| compound | space group | method | remark | energy of formation [eV per atom] | measured |
|---|---|---|---|---|---|
| Y$_3$Ag$_4$ | R-3 | DFT-r2SCAN | - | -0.31 | - |
| MgAg4Sn | F-43m | DFT-PBEsol | doubtful: it includes the strain energy of another functional's geometry | -0.06 | - |
| WN | P63mc | MACE-MPA-0 (machine-learned potential) | - | -0.16 | WN (δ, WC-type, P-6m2): formation enthalpy = -24.5 kJ/mol, or -0.127 eV/atom (298 K) |
| NiMo | P4/mmm | SevenNet-0 (machine-learned potential) | - | -0.06 | - |
| Ba$_2$SiN$_2$Cl$_2$ | C2/m | SevenNet-0 (machine-learned potential) | - | -1.40 | - |
| InGa$_4$PAs$_4$ | Cm | SevenNet-l3i5+D3(BJ) (machine-learned potential) | - | -0.30 | - |
| NbW2Ge6 | C222 | DFT-r2SCAN | doubtful: it includes the strain energy of another functional's geometry | 0.03 | - |
| LuTaO$_4$ | P-4m2 | DFT (LDA) | - | -3.59 | - |